## V<sub>2</sub>WCr [#71]
r²SCAN results
interband ε<sub>2</sub> at 3 eV: 24
interband ε<sub>2</sub> at 5 eV: 16

## Cs<sub>4</sub>Na<sub>2</sub>ScGaF<sub>12</sub> [#166]
r²SCAN results
effective mass of conduction electrons within the a–b plane: 3.0 m_0
electron effective mass along [001]: 3.1 m_0